DFT results

DFT (r2SCAN) gives HInO2 (space group Pmn2_1) a n_a of 1.969, a refractive index for light polarized along the b axis of 1.952 and a refractive index for polarisation parallel to the c-axis of 1.965.
DFT (r2SCAN) predicts that B2CaRh2 (space group Fddd) has a phonon energy at 50% accumulation of the 77 K electrical resistivity of 16 meV.